{"formula": "Rb2TiI2Br4", "sg": "I4/mmm", "xc": "r2SCAN+rVV10", "density ρ [g/cm³]": 4.25, "energy of cohesion [eV/atom]": 3.27}
{"formula": "NaNiF4", "sg": "Immm", "xc": "r2SCAN+U", "density ρ [g/cm³]": 3.45, "formation energy with respect to competing phases [meV/atom]": 57}